{"compound": "the gas-phase dissociative ionization e⁻ + YH(tBu)2 → Y(tBu)2⁺ (rearranged) + H + 2 e⁻", "method": "B2GP-PLYP-D3(BJ)//ωB97X-D3(BJ)", "remark": "not checked against measurements", "reaction threshold energy from thermochemistry at 0 K [eV]": 7.85}
{"compound": "Mo(CH3)Cl3* + H* -> MoCl3* + CH4* on Mo (111)", "method": "harmonic transition-state theory on optB88-vdW//rev-vdW-DF2", "remark": "the same calculation in rev-vdW-DF2 missed its lab check on barriers; only an estimate, as no saddle converged; further bonds break past the saddle", "base-10 logarithm of the per-site forward rate constant in s⁻¹ at 200 °C and unit coverages": 6.0, "base-10 logarithm of the per-site forward rate constant in s⁻¹ at 300 °C and unit coverages": 7.4, "base-10 logarithm of the per-site forward rate constant in s⁻¹ at 400 °C and unit coverages": 8.4, "log10 of the site-normalized backward rate constant in s⁻¹ at unit coverages, 300 °C": 3.0}
{"compound": "gas-phase dissociative ionization e⁻ + CoCp(PF3) → CoCp + PF3⁺ + 2 e⁻", "method": "ωB97M-V//ωB97X-D3(BJ)", "remark": "not checked against measurements", "reaction threshold energy from thermochemistry at 0 K [eV]": 13.07}
{"compound": "third transition state of H2F3⁻ attack on the silicon nitride model cluster Si(NH2)2(OH)-N(SiH3)2 in aqueous solution (Si–N cleavage pathway)", "system": "3 further explicit waters, etchant at 1 mol/L, associative path; at this point: Si-F forms", "method": "B3LYP-D4/C-PCM", "remark": "the vibrations don't confirm a saddle", "Si–N(leaving group) distance [Å]": 1.739, "magnitude of the unstable-mode frequency [1/cm]": 25, "bond-forming Si–F distance [Å]": 2.964, "entering group–reaction centre–leaving group angle [deg]": 170}
{"compound": "non-crystalline In–Ga–Zn oxide with [In]:[Ga]:[Zn] = 1:1:2", "system": "Zn atom (bonded to 4 O; 3.47 Å from the defect) at an O vacancy holding one H (charge -1; as H on metal; the missing O was bonded to 2 In and 2 Zn; nearest metals Zn at 1.9 Å, In at 2.1 Å, Zn at 2.7 Å, In at 3.0 Å and Ga at 3.2 Å)", "method": "r2SCAN meta-GGA", "remark": "such values missed their lab check; a learned potential made the glass; metals trap two of the electrons, and in HSE06 such forms are almost never as stable as charge +1", "nuclear quadrupole coupling constant C_Q of ⁶⁷Zn [MHz]": -30.2, "asymmetry parameter of the nuclear quadrupole interaction": 0.81}
{"compound": "HfZrO4", "space_group": "Pc", "system": "Y substituting for Hf adjacent to Ga substituting for Hf, polar orthorhombic phase, Hf and Zr in alternate (001) planes, charge -1, spin 1/2, about C1 symmetry, nucleus: Hf with 7 O at 2.05 to 2.24 Å, 3.64 Å from the atom with the most spin", "method": "HSE06 hybrid DFT", "remark": "a lower, rearranged state exists", "local spin population from Voronoi analysis [electrons]": -0.002, "atomic d spin population ρ_d (PAW sphere) [electrons]": -0.002}
{"compound": "non-crystalline In–Ga–Zn oxide with [In]:[Ga]:[Zn] = 4:2:3", "system": "O atom (neighbours Ga at 1.88 Å (which has 4 O), Zn at 1.97 Å (4 O), Zn at 2.08 Å (4 O), In at 2.18 Å (6 O)), defect-free, quenched sample 5, 1 eV broadening, energy scale calibrated to ZnO's measured peak", "method": "LAK with a full core hole on r²SCAN geometries", "remark": "not checked against measurements; a learned potential made the glass", "oxygen K-edge photoabsorption cross section at peak 1 of 3 [Mb]": 1.06, "σ_peak (O K-edge, 2nd of 3 peaks) [Mb]": 0.95, "O K-edge absorption cross section at the 3rd of 3 peaks [Mb]": 0.43}
{"compound": "reaction SiH2I2* → SiH2I* + I* on Si-terminated C54-TiSi2(111) precovered with 3.9 (Cp) per nm²", "system": "1.82 nm² cell", "method": "r²SCAN+rVV10//rev-vdW-DF2", "remark": "the same calculation in rev-vdW-DF2 missed its lab check on clean surfaces' barriers; the surface itself rearranges; the layer has a lower arrangement that the search missed; the barrier may be far too high, as the top wasn't joined to the reactant; no saddle, as the path falls straight to the products", "maximum of the proposed path's energy profile (separately adsorbed products set to zero) [eV]": 0.63}
{"compound": "bare tetragonal SrTiO3(001), TiO2-ended", "system": "ordered monolayer of the sulfonic acid C4H10O3S (R-SO3H → RSO3* + H*, R = butyl, H* on a surface anion), 2.2 molecules per nm², 2 per cell", "method": "rev-vdW-DF2", "remark": "not checked against measurements", "energy change per molecule on reaction of the gas with the uncoated surface (negative if energy is released) [eV]": -2.96, "SAM formation energy per area vs the unfunctionalized surface and gas-phase precursor (favorable when negative) [eV/nm²]": -6.5}
{"compound": "the reaction Cu(acac)* + H* → Cu* + Hacac* on Al/Cu-terminated η2-CuAl(001) (axes b < c < a)", "system": "Hacac: acetylacetone (enol), acac: acetylacetonate", "method": "harmonic transition-state theory on optB88-vdW//rev-vdW-DF2", "remark": "the same calculation in rev-vdW-DF2 missed its lab check on barriers; the saddle is only one stage's, and another may be higher; DFT didn't follow the whole path", "base-10 logarithm of the per-site forward rate constant in s⁻¹ at 200 °C and unit coverages": -5.5, "base-10 logarithm of the per-site forward rate constant in s⁻¹ at 300 °C and unit coverages": -2.3, "base-10 logarithm of the per-site forward rate constant in s⁻¹ at 400 °C and unit coverages": 0.0, "log10 of the site-normalized backward rate constant in s⁻¹ at unit coverages, 300 °C": 2.2}
{"compound": "gaseous Zr(NEt2)2", "system": "name: bis(diethylamido)zirconium", "method": "binary-encounter-Bethe (BEB) theory on G0W0 levels//ωB97X-D3(BJ)", "remark": "not checked against measurements; a ground state's spin is unsure; spin-contaminated", "total ionization cross section at an incident electron energy of 50 eV [Å²]": 35.1, "total ionization cross section at an incident electron energy of 70 eV [Å²]": 36.3, "total ionization cross section at an incident electron energy of 100 eV [Å²]": 34.8, "total ionization cross section at an incident electron energy of 200 eV [Å²]": 27.0, "total ionization cross section at an incident electron energy of 500 eV [Å²]": 15.6, "total ionization cross section at an incident electron energy of 1000 eV [Å²]": 9.41}
{"compound": "cubic La2O3", "space_group": "Ia-3", "system": "Ag on La's site, on the 24d site with 6 O neighbours at a mean 2.45 Å", "method": "DD-RSH-CAM", "remark": "less sure for a partly filled d or f shell; r2SCAN misplaces the host's 4f levels; a charge may not be stable; the host's gap may be too wide", "trap level E_t − E_v (0/−1) [eV]": 2.33, "trap depth E_c − E_t (0/−1) [eV]": 3.88, "trap level E_t − E_v (−1/−2) [eV]": 2.35, "trap depth E_c − E_t (−1/−2) [eV]": 3.86}
{"compound": "amorphous oxide of Ga and Zn in the atomic ratio 5:1", "system": "Zn atom (bonded to 4 O; to 5 O without the defect; 3.46 Å from the defect) at an O vacancy (charge 0; the missing O was bonded to 3 Ga; nearest metals Ga at 1.5 Å, Ga at 1.7 Å, Ga at 2.9 Å, Ga at 3.0 Å and Zn at 3.5 Å)", "method": "r2SCAN meta-GGA", "remark": "such values missed their lab check; a learned potential made the glass", "nuclear quadrupole coupling constant C_Q of ⁶⁷Zn [MHz]": 39.8, "asymmetry parameter of the nuclear quadrupole interaction": 0.45}
{"compound": "monoclinic ZrO2", "space_group": "P21/c", "system": "C on O's site next to Cl on O's site, charge -2, spin 1/2, on the O site with 4 Zr at a mean 2.21 Å and the O site with 3 Zr at a mean 2.09 Å, about C1 symmetry, nucleus: Zr with 7 O at 2.06 to 2.29 Å, 5.55 Å from the atom with the most spin", "method": "DD-PBE0 on HSE06 geometries", "remark": "hardly checked against measurements for such a metal; the orbital term is left out, and may be large; the isotropic part lacks core polarization", "b(⁹¹Zr) (axial hf coupling, A∥ = a + 2b) [MHz]": 0.34}
{"compound": "2H-MoSe2", "system": "Fe substituting for Mo", "method": "HSE06 hybrid DFT", "remark": "less sure for a partly filled d or f shell; a charge may not be stable; this method missed its lab check", "trap level E_t − E_v (0/−1) [eV]": 0.78, "trap depth E_c − E_t (0/−1) [eV]": 0.63, "trap level E_t − E_v (−1/−2) [eV]": 0.95, "trap depth E_c − E_t (−1/−2) [eV]": 0.46, "trap level E_t − E_v (−2/−4) [eV]": 1.24, "trap depth E_c − E_t (−2/−4) [eV]": 0.17}
{"compound": "Ge(111) surface with each topmost Ge atom bonded to one H atom", "system": "etch step (*Ge)GeCl3 + H2O(g) → *GeH + GeCl3(OH)(g) (H2O breaking the last Ge-Ge back bond), 1.25 nm² cell", "method": "transition-state theory on r²SCAN+rVV10", "remark": "this method missed its lab check on barriers", "log₁₀[r(1 Torr, 25 °C)/s⁻¹] for reaction from the gas phase (r per free site)": -30.4, "log₁₀[r(1 Torr, 250 °C)/s⁻¹] for reaction from the gas phase (r per free site)": -16.4, "log₁₀[r(1 Torr, 600 °C)/s⁻¹] for reaction from the gas phase (r per free site)": -8.8, "log10 k (k in s⁻¹, reaction from the adsorbed state, 25 °C)": -25.5, "log10 k (k in s⁻¹, reaction from the adsorbed state, 250 °C)": -9.9, "log10 k (k in s⁻¹, reaction from the adsorbed state, 600 °C)": -1.7}
{"compound": "SiO2/4H-SiC stack with (0001) and (000-1) interfaces", "system": "C atom (bonded to 4 Si at 1.85 to 2.14 Å; 3.0 Å from the defect's centre; 3.9 Å into the 4H-SiC from the interface at the Si face (0001) of 4H-SiC) at a C vacancy (charge -2; 6.4 Å into the 4H-SiC from the interface at the Si face (0001) of 4H-SiC) in a stack", "method": "HSE06 ΔSCF", "remark": "atoms' shifts narrowly missed their lab check; one small model of the interface", "C 1s chemical shift relative to the same atom in the absence of the defect [eV]": -1.39}
{"compound": "interstitial hydrogen near the interfaces of a HfO2/SiO2 bilayer dielectric on Si(001)", "system": "1.3 Å into the amorphous SiO2 from interface 1, the upper (001) face of Si against SiO2, bonded to 1 Si at charge +1, bonded to 1 Si at charge -1", "method": "HSE06 hybrid DFT", "remark": "one site in one model; its rebonding leaves an atom further out short of a bond; not converged with the cell's size; this method missed its lab check; includes rebonding", "configuration-coordinate difference ΔQ between the +1 and -1 charge states [amu^½ Å]": 18.6}
{"compound": "β-Ga2O3", "space_group": "C2/m", "system": "Li on Ga's site, charge +1, spin 3/2, on the Ga site with 4 O at a mean 1.84 Å, about Cs symmetry, nucleus: O with 3 Ga at 1.85 to 2.01 Å, 4.91 Å from the atom with the most spin, mean of 2 alike", "method": "HSE06 hybrid DFT", "remark": "the ground state is unsure", "¹⁷O HFC principal value A_ii (lowest in magnitude) [MHz]": -3.78, "oxygen-17 hyperfine interaction tensor eigenvalue with the middle absolute value [MHz]": -3.86, "largest-magnitude principal value of the ¹⁷O hyperfine tensor [MHz]": -29.2, "core spin-polarisation contribution to A_iso(¹⁷O) [MHz]": 7.13}
{"compound": "outward migration of atomic sulfur at the silicon-terminated (111) surface of NiSi2", "system": "2.0 S atoms/nm², from its most stable site up to 2.58 Å deep to that on the surface", "method": "BEEF-vdW on rescaled rev-vdW-DF2 geometries", "remark": "not checked against measurements; a host atom moved far off its site; metastable, as a structure with a displaced host atom lies lower; the saddle leads to a state with a displaced host atom", "overall ΔE‡ (no ZPE correction) [eV]": 0.11}
{"compound": "amorphous oxide of In and Ga in the atomic ratio 2:1", "system": "O atom (bonded to 2 In and 2 Ga at 1.86 to 2.26 Å), defect-free, quenched sample 8", "method": "HSE06 on r²SCAN geometries", "remark": "such values missed their lab check; a learned potential made the glass", "nuclear quadrupole coupling constant C_Q of ¹⁷O [MHz]": -2.49}
{"compound": "gaseous PMe2(OtBu)", "system": "name: (tert-butoxy)dimethylphosphine", "method": "G0W0@ωB97X-D3(BJ)//ωB97X-D3(BJ)", "binding energy of the occupied level numbered 1 from the HOMO, degenerate sets counted once [eV]": 8.5, "binding energy of the occupied level numbered 2 from the HOMO, degenerate sets counted once [eV]": 10.0, "binding energy of the occupied level numbered 3 from the HOMO, degenerate sets counted once [eV]": 11.5, "binding energy of the occupied level numbered 4 from the HOMO, degenerate sets counted once [eV]": 11.9, "binding energy of the occupied level numbered 5 from the HOMO, degenerate sets counted once [eV]": 12.7, "binding energy of the occupied level numbered 6 from the HOMO, degenerate sets counted once [eV]": 13.1}
{"compound": "wurtzite AlN", "system": "Co substituting for Al, charge +1, 5 unpaired electrons, no free-carrier scattering, 1e20 defects/cm³, averaged over directions", "method": "PBEsol (partly with r²SCAN force constants) + T-matrix and Boltzmann transport", "remark": "the same calculation in r2SCAN missed its lab check on dopants that give free carriers; the defect's scattering is probably a little low; leaves out scattering by the defect's spin or reorientation", "κ_L at 200 K [W m-1 K-1]": 262, "κ_L at 400 K [W m-1 K-1]": 127, "κ_L at 600 K [W m-1 K-1]": 86.6}
{"compound": "the aqueous cleavage of the Si-F bond of Si(OH)3-F by acid hydrolysis with H3O⁺", "system": "no further explicit waters, etchant at 1 mol/L, associative path", "method": "PBE0-D3(BJ)/SMD//B3LYP-D4", "remark": "this method missed its lab check; the change with temperature is unreliable; with so few waters the barrier may be far off", "decadic logarithm of the Eyring–Polanyi rate per bond in s⁻¹ at 80 °C with etchant at 1 mol dm⁻³": -8.4, "decadic logarithm of the Eyring–Polanyi rate per bond in s⁻¹ at 160 °C with etchant at 1 mol dm⁻³": -5.6}